Calculated properties

## bismuth(III) telluride, nanosheet, two layers, parallel, Te over Bi
HSE06 results
ionization potential (IP): 5.3 eV

## HfTiBC [Pmc21], 1 + 1 superlattice
PBE results
cell volume per atom: 11 Å^3/atom

## TaNb5C6 [P-62m]
LDA results
D(E) averaged from about 0.4 eV below to about 0.4 eV above E_F: 0.465 states/eV per atom

## orthorhombic yttrium aluminum indium nitride Y₄AlInN₆ [Pmmm], 1 + 1 superlattice
PBE results
formation energy: -1.2 eV per atom

## monoclinic SnGe₃S₂TeSe [Pm], 2 + 2 superlattice
rev-vdW-DF2 results
Se–neighbour distance averaged over the 3 closest atoms: 2.653 Å
Te–neighbour distance averaged over the 3 closest atoms: 2.827 Å

## monoclinic TiPtSiGe [Pm], 1 + 1 superlattice
LAK results
formation energy: -0.5 eV per atom

## monoclinic lithium copper titanium sulfide Li₂Cu₂TiS₄ [Cm], 2 + 2 superlattice
PET-OMAD-S (machine-learned potential) results
formation energy: -1.0 eV per atom

## orthorhombic CuRuRhNiAl₄ [Pmm2], 1 + 1 superlattice
PBEsol results
formation energy: -0.7 eV per atom

## hexagonal CoIr intermetallic [P6̄m2], 1 + 1 superlattice
r2SCAN results
remark: not the ground state
net magnetic moment μ: 1.3 μ_B/atom

## tetragonal CsSnClIBr [P4/mmm], 1 + 1 superlattice
PBE results
cell volume per atom: 42 Å^3/atom

## monoclinic ordered InI₀.₅Br₀.₅ [C2/m], 2 + 2 superlattice
PBEsol results
remark: doubtful
⟨ε_∞⟩: 9.959
isotropically averaged refractive index n(λ → ∞): 3.156

## Mg2TeSe [P4/nmm], 4 + 4 superlattice
HSE06@PBE results
calculated band gap: 1.4 eV

## tetragonal zinc tin oxide ZnSnO₂ [P4mm], 1 + 1 superlattice
r2SCAN+rVV10 results
m_h* (harmonic average over directions): 0.860 mₑ

## monoclinic Sn₂Ge₂SSe₃ [Pm], 4 + 4 superlattice
rev-vdW-DF2 results
formation energy: -0.4 eV per atom

## tetragonal ordered Mg₂Si₀.₅Ge₀.₅ [P4/nmm], 2 + 2 superlattice
PET-MAD-S 1.6 (machine-learned potential) results
Hill shear modulus: 47.54 GPa
polycrystalline Young's modulus (Hill): 112.1 GPa
Poisson's ratio (Hill): 0.179
v_L (polycrystal): 6.878 km s⁻¹
polycrystalline transverse sound velocity: 4.300 km s⁻¹
Debye temperature from elastic constants: 508.7 K

## PtSSe, nanosheet, two layers, turned 180°, Se over Se
PBE results
remark: doubtful
ionization potential (IP): 5.9 eV

## trigonal AuCu₂ intermetallic [P3̄m1]
PET-OMat-S (machine-learned potential) results
cell volume per atom: 14 Å^3/atom

## cubic yttrium gallium carbide Y₃GaC [Pm3̄m]
PBEsol results
formation energy: -0.5 eV per atom

## α-cesium tin tribromide
PBE results
m_h* (harmonic average over directions): 0.064 mₑ

## monoclinic zirconium tantalum niobium nitride Zr₂TaNbN₄ [P2₁/m], 2 + 2 superlattice
PET-OMAD-S (machine-learned potential) results
formation energy: -1.6 eV per atom

## indium sulphide, nanosheet
r2SCAN+D3(BJ) results
calculated direct gap E_g,dir: 1.583 eV

## rhombohedral lead zirconium ruthenium oxide Pb₂ZrRuO₆ [R3m]
PBE results
D(E) averaged from about 0.4 eV below to about 0.4 eV above E_F: 0.304 states/eV per atom
maximum atom-resolved spin moment: 1.389 μB

## bismuth triselenide, nanosheet, two layers, parallel, Se over a deeper Se
PBE+D4 results
electron affinity: 5.1 eV

## L21 Co₂MnSb
PBE results
formation energy: -0.1 eV per atom

## titanium diselenide, nanosheet, two layers, parallel, Se over Ti
PBE results
D(E) averaged from about 0.2 eV below to about 0.2 eV above E_F: 0.289 states/eV per atom

## rhombohedral ordered AlAs₀.₅P₀.₅ [R3m], 1 + 1 superlattice
r2SCAN results
Debye temperature from elastic constants: 471.3 K

## orthorhombic TiMo₂RuCN [Pmm2], 2 + 2 superlattice
r2SCAN results
formation energy: -0.4 eV per atom

## molybdenum(IV) sulfide, nanosheet, two layers, turned 180°, S over S
PET-MAD-S 1.6+D3(BJ) (machine-learned potential) results
bilayer binding energy: 0.275 J/m²

## monoclinic Au₂CuPdIn₃Sn [Pm], 2 + 2 superlattice
PET-OMAD-S (machine-learned potential) results
bulk modulus: 86 GPa

## monoclinic magnesium zinc cadmium oxide MgZnCd₂O₄ [Pm], 2 + 2 superlattice
MACE-MPA-0 (machine-learned potential) results
formation energy: -1.6 eV per atom

## tungsten telluride, nanosheet, two layers, turned 180°, Te over W
SCAN results
ionization potential (IP): 4.7 eV

## InGaAlAs3 [Pm], 1 + 1 superlattice
PBEsol results
theoretical density: 4.911 g cm⁻³
average distance from each atom to its closest neighbor: 2.488 Å
a-axis lattice constant: 7.129 Å
lattice parameter b: 4.112 Å
c-axis length: 10.06 Å
β (conventional cell): 90.11 °